4H-SiC [P6₃mc], nearest-neighbor Ge(Si)–S(C) pair, on the C h site and the Si h site, net spin polarization 1 μB in the +1 charge state and 0 μB in the 0 charge state by HSE06 (remark: the pair isn't bound at some charges; from an extrapolated curve; such barriers missed their lab check, and real ones can be far lower) => classical capture barrier from the configuration-coordinate curves (electron capture at charge +1) 0.00 eV
(2×1)-reconstructed silicon (100) surface with one chlorine atom bonded to each dimer atom, recoil ejection of SiCl from the surface, group recoil of SiCl at polar 25° from the outward normal, random open azimuth, Si of the group 1.94 Å below the topmost atom with 3 bonds to surface Si atoms, 1.18 nm² slab cell, 0 K by r2SCAN+rVV10 on r2SCAN geometries (remark: the same calculation in r2SCAN missed its lab check on differences between elements' cohesive energies) => frozen-atom removal energy (to take neutral SiCl far away with every atom frozen) 6.50 eV
polar orthorhombic (Pca21) ZrO₂, film orientation (011), biaxial strain -1%, switching mode uniform, path via tetragonal by HSE06 on r2SCAN+rVV10 geometries => computed band gap (at the transition state) 5.84 eV
AlN, nearest-neighbor Y(Al)–Zr(Al) pair, charge -1, spin 1, about Cs symmetry, nucleus: Al with 4 N at 1.83 to 1.90 Å, 3.2 Å from the atom with the most spin, mean of 2 alike by r2SCAN on HSE06 geometries (remark: sensitive to the k-mesh; the sign means little, as η is near 1) => quadrupole coupling eQVzz/h of ²⁷Al -3.04 MHz
cubic BN, B(N), total magnetization (μB): 1 for q = +1, 2 for q = 0 by r²SCAN (remark: the spin is unsure; such values missed their lab check) => relaxation energy (charge +1, from the geometry of charge 0) 0.64 eV, Huang Rhys factor (charge +1, from the geometry of charge 0) 6.8, effective phonon energy (charge +1, along the +1/0 configuration coordinate) 84 meV, relaxation energy (charge 0, from the geometry of charge +1) 1.07 eV, Huang Rhys factor (charge 0, from the geometry of charge +1) 9.1, effective phonon energy (charge 0, along the +1/0 configuration coordinate) 114 meV
(2×1)-reconstructed Ge(100) surface with each dimer atom capped by a single F, etch step (*Ge)2(*GeF)GeF + MeOH(g) → (*Ge)2(*GeF)Ge(OCH3) + HF(g) (MeOH replacing F), 1.28 nm² supercell by RPBE//r2SCAN+rVV10 (remark: r2SCAN+rVV10 missed its lab check on barriers) => activation barrier (from the adsorbed state) 0.47 eV, transition-state energy (relative to the separated reactants) 0.36 eV, reverse barrier (from the adsorbed products) 0.31 eV, overall barrier (largest rise from any state to a later one, desorption included) 0.47 eV
bare bixbyite In2O3(111), ligand transfer O* + CF4 → O-CF3* + F*, which hands F to a top In atom (originally bonded to 5 O), 1.78 nm² cell by transition-state theory on r2SCAN+rVV10 (remark: not checked against measurements; the ligand ends on another atom) => log10 of the rate of crossing the barrier in s⁻¹ (from the gas at 1 Torr, per free site, 150 °C) -22.4, log10 of the rate of crossing the barrier in s⁻¹ (from the gas at 1 Torr, per free site, 250 °C) -17.7, log10 of the rate of crossing the barrier in s⁻¹ (from the gas at 1 Torr, per free site, 350 °C) -14.4, log10 of the rate constant of crossing the barrier in s⁻¹ (from the adsorbed state, 150 °C) -16.4, log10 of the rate constant of crossing the barrier in s⁻¹ (from the adsorbed state, 250 °C) -11.0, log10 of the rate constant of crossing the barrier in s⁻¹ (from the adsorbed state, 350 °C) -7.4
OH-terminated α-cristobalite SiO₂(101) with 4.9 single Si-OH groups per nm², band of the O-H stretch of weakly hydrogen-bonded OH bonded to Si (the higher in wavenumber of 2 such; 2 modes per cell) at the reacting site before the step Sn-O-H* + HfCl4 → Sn-O-HfCl3* + HCl (earlier: SnCl4 binds at O-H and loses Cl as HCl, then H2O replaces the grafted group's Cl with OH, releasing HCl (three times)), 1.6 nm² supercell by r2SCAN+rVV10 (remark: such values missed their lab check in r2SCAN+rVV10) => harmonic wavenumber (intensity-weighted mean) 3764 cm-1, harmonic wavenumber with D in place of H 2741 cm-1
GaN, Ru(Ga), charge 0, spin 1/2, about Cs symmetry, nucleus: Ga with 4 N at 1.93 to 1.96 Å, 6.39 Å from the atom with the most spin, mean of 2 alike by r2SCAN on HSE06 geometries => quadrupole coupling eQVzz/h of ⁶⁹Ga 3.75 MHz, net spin on the atom (in its Voronoi cell) 0.002 electrons
a free-standing (001) film of 6 cation layers cut from monoclinic (P21/c) Hf0.5Zr0.5O2, Hf and Zr in alternate planes, 2×1 cell, bare, doped with 1 Be for Hf and 1 O vacancy per 53 Å² cell, dopants in the outermost cation layer at the face with the lower vacuum level before doping by r2SCAN+rVV10 (remark: not checked against measurements) => mean effective coordination number of Be 2.8, mean bond length of Be 1.599 Å, mean Bader charge of Be 1.74 e, shortest distance from Be to O vacancy 3.03 Å, mean change in the bond vectors far from the dopants 0.01 Å
indium gallium oxide (amorphous, 1 In per 5 Ga), O atom (bonded to 1 In and 2 Ga; 2.16 Å from the defect) at interstitial H (charge -1; as H on metal; nearest metals Ga at 1.5 Å, Ga at 2.2 Å, Ga at 2.6 Å, Ga at 3.2 Å and Ga at 3.3 Å) by r²SCAN (remark: such values missed their lab check; a learned potential made the glass; usually not the lowest form at this charge) => quadrupole coupling C_Q of ¹⁷O 5.89 MHz, field-gradient asymmetry η 0.68
O vacancy with added 2 H near the interface of SiO2 on Si0.5Ge0.5(001) strained to Si, 0.3 Å deep in Si₀.₅Ge₀.₅, measured from interface 1 by HSE06 (remark: one site in one model; not checked against measurements) => binding energy (positive if bound) relative to 2 separate atoms of interstitial H 8.4 Å into the Si0.5Ge0.5 (Fermi level at the VBM of Si0.5Ge0.5) 3.11 eV, binding energy (positive if bound) relative to 2 separate atoms of interstitial H 8.4 Å into the Si0.5Ge0.5 (Fermi level at mid-gap of Si0.5Ge0.5) 3.31 eV, binding energy (positive if bound) relative to 2 separate atoms of interstitial H 8.4 Å into the Si0.5Ge0.5 (Fermi level at the CBM of Si0.5Ge0.5) 2.57 eV
ceria (CeO₂) [Fm-3m], Ir(Ce), optimal growth conditions for doping, Ir at -0.66 eV and Ce at -8.97 eV on a chemical-potential scale where the pure elements are 0 by r2SCAN with HSE06 band edges (remark: not checked against measurements) => formation energy with Fermi level at valence band top (charge +6) -4.06 eV, formation energy with Fermi level at valence band top (charge +4) -2.61 eV, formation energy with Fermi level at valence band top (charge +3) -1.52 eV, formation energy with Fermi level at valence band top (charge +2) -0.39 eV, formation energy with Fermi level at valence band top (charge +1) 0.77 eV, formation energy with Fermi level at valence band top (charge 0) 3.01 eV
bond-breaking attack by aqueous H₂O₂, whose O–O bond stays intact, on the Ti–O bond of the Ti-silicate model cluster TiF₃–OSi(OH)₃, 3 additional explicit H₂O, etchant at 1 mol L⁻¹, path starting with binding of the new group at the metal center by ωB97M-V/SMD//B3LYP-D4 (remark: this method missed its lab check; includes the metal's uptake of water; the metal may hold too few waters; forms with a further bridge, which can be much lower, were left out) => electronic energy of the reactant complex relative to the separated reactants -108.8 kJ/mol, electronic energy of the first transition state relative to the separated reactants (Ti-O forms) -77.6 kJ/mol, electronic energy of the first intermediate relative to the separated reactants (with the bond whole and a new group other than water on the metal) -105.6 kJ/mol, electronic energy of the second transition state relative to the separated reactants (H transfer) -69.5 kJ/mol, electronic energy of the second intermediate relative to the separated reactants (with the bond whole and a new group other than water on the metal) -73.1 kJ/mol, electronic energy of the third transition state relative to the separated reactants (H transfer) -72.9 kJ/mol
bare (110)-oriented tantalum surface, surface Ta atom (bonded to H and 10 Ta; level with the adsorbate-free surface's top heavy atom; one of 2 alike) beside the adsorbed product of the step OMe* → H2C=O* + H* (earlier: OMe is adsorbed alone), coverage 0.81 × 10¹⁴ cm⁻² by r2SCAN+rVV10 (remark: the product may have lower forms) => bond length Ta-H 2.04 Å, shortest bond length Ta-Ta 2.78 Å, longest bond length Ta-Ta 3.30 Å
gas-phase dissociative ionization e⁻ + HfH(NMe2)2 → HfH(NMe2) + NMe2⁺ (rearranged) + 2 e⁻ by CCSD(T)//ωB97X-D3(BJ) (remark: not checked against measurements; the spin-orbit correction may lower a closed shell slightly too much) => thermochemical threshold energy at 0 K 9.67 eV
hydroxylated monoclinic HfO2(001), with 7.6 bridging OH per nm², reaction O-H* + O-Sn(NMe2)3* → (O)2Sn(NMe2)2* + HNMe2 (later ligand exchange; following O-H* + Sn(NMe2)4 → O-Sn(NMe2)3* + HNMe2; the grafted Sn is bonded to two O and one OH of the surface), 1.06 nm² cell by RPBE//r2SCAN+rVV10 (remark: r2SCAN+rVV10 missed its lab check on barriers) => activation barrier 0.32 eV, reverse barrier (from the adsorbed products) 1.02 eV, overall barrier (largest rise from any state to a later one, desorption included) 0.32 eV
amorphous InGaZnO_x (In/Ga/Zn molar ratio 1/4/1), O atom (bonded to 3 Ga and 1 Zn at 1.93 to 2.05 Å), defect-free, melt-quenched sample 7 by HSE06 on r2SCAN geometries (remark: such values missed their lab check; a learned potential made the glass; the sign means little, as η is near 1) => quadrupole coupling C_Q of ¹⁷O 1.17 MHz
Zn₂SnO₄ (P₄₁₂₂) doped with 3.1×10^21 cm^-3 W on Sn sites (25% substitution), neutral dopants arranged periodically, fixed undoped r2SCAN cell, without spin-orbit interaction by LAK on r2SCAN geometries (remark: not checked against measurements; dopant states pin the Fermi level, so the carrier count is an estimate) => shift on doping of the lowest level into which the valence band edge splits (majority spin) -0.202 eV, spectral weight of the lowest level into which the valence band edge splits (majority spin) 22 %, shift on doping of the second-lowest level into which the valence band edge splits (majority spin) 0.014 eV, spectral weight of the second-lowest level into which the valence band edge splits (majority spin) 73 %
InAl3As4 [P-43m], Te on As's site, an ordered alloy by HSE06 => distance from the Te atom to its nearest neighbour, Al (charge +1) 2.69 Å, displacement of the Te atom from the lattice site (charge +1) 0.02 Å
c-CH₂CH₂CH₂CH₂CH₂CH₂CH₂CH₂/Pt(111) by detailed balance with unit sticking on r2SCAN+rVV10//rev-vdW-DF2 (remark: the same calculation in rev-vdW-DF2 missed its lab check on binding energies) => log10 of the desorption rate constant in s⁻¹ (200 °C) 5.1, log10 of the desorption rate constant in s⁻¹ (300 °C) 7.1, log10 of the desorption rate constant in s⁻¹ (400 °C) 8.4
hydrogenated amorphous silicon carbide (SiC:H) with 42% H (modelled as Si40C44H60), reaction Si-H + HBr → Si-Br + H2 of one molecule with one Si-H bond, at one 1.5 Å bond picked for a low transition state, with the attacked Si bonded to 1 H and 3 C, and the leaving H to 1 Si, with the molecule beside it, before it reacts by r2SCAN+rVV10 (remark: the glass is a bond-switching model) => Bader charge of the attacked Si 2.65 e, Bader charge of the leaving H -0.64 e, Bader charge of the molecule's Br -0.25 e, Bader charge of the transferred H 0.19 e
aqueous reaction Si(NH₂)₂(OH)-NHSiH₃ + H₃PO₄ + H₃O⁺ (Si–N cleavage, silicon nitride cluster model), reactants plus 3 explicit H2O, preformed etchant complex conc. 1 M, associative mechanism by PBE0-D3(BJ)/SMD//B3LYP-D4 (remark: this method missed its lab check; no saddle was found, so a constrained structure stands in for it) => Gibbs energy of the fourth transition state relative to the separated reactants (Si-N breaks, 25 °C) -42.5 kJ/mol
gallium zinc oxide (amorphous, 1 Ga per 2 Zn), Zn atom (bonded to 3 O and 1 H; to 4 O without the defect; 1.90 Å from the defect) at an O vacancy holding one H (charge +1; as H on metal; the missing O was bonded to 1 Ga and 2 Zn; nearest metals Ga at 1.7 Å, Zn at 2.0 Å, Zn at 2.1 Å, Ga at 3.0 Å and Zn at 3.4 Å) by r²SCAN (remark: not checked against measurements; a learned potential made the glass; without the cell's charged background, about 0.2 eV higher per unit of positive charge; with the core hole its sign may differ) => initial-state Zn 1s binding-energy shift (relative to its element's mean in the defect-free film) 0.69 eV, initial-state Zn 1s binding-energy shift (relative to the same atom without the defect) 1.02 eV